At the r²SCAN level, LaMg2In (P4/mmm) shows a Fermi-level density of states of 0.60 per eV per atom.
At the r²SCAN level, Ba4PtAu2 (C2/m) shows a Fermi-level density of states of 0.47 per eV per atom.
According to r²SCAN+rVV10, CsCe2Te6 (Amm2) has a Fermi-level density of states of 0.66 per eV per atom.
According to r²SCAN+rVV10, ZrTiTe3 (Cmc2_1) has a Fermi-level density of states of 0.19 per eV per atom.
At the r²SCAN level, Sr2Pt (Pnnm) shows a Fermi-level density of states of 0.26 per eV per atom.
At the r²SCAN level, BaAg2SnGe (P4/nmm) shows a Fermi-level density of states of 0.44 per eV per atom.
At the r²SCAN level, ScCu5In7 (Imm2) shows a Fermi-level density of states of 0.26 per eV per atom.
According to r²SCAN, CuRh2O4 (I4_1/amd) has a Fermi-level density of states of 0.33 per eV per atom.